DFT results

With r2SCAN, we obtain for Cu₈Ni₁₀O (P-3m1) a formation energy of -0.02 eV per atom.
Calculations on Bi₃KCs₆F₂₀ (Fmm2) with r²SCAN+rVV10 yield a formation energy of -2.66 eV per atom.
With r2SCAN, we obtain for CsCl-type CdLa a formation energy of -0.37 eV per atom.
Calculations on Sc₅B₄N₂H₂ (R-3m) with r2SCAN yield a formation energy of -1.24 eV per atom.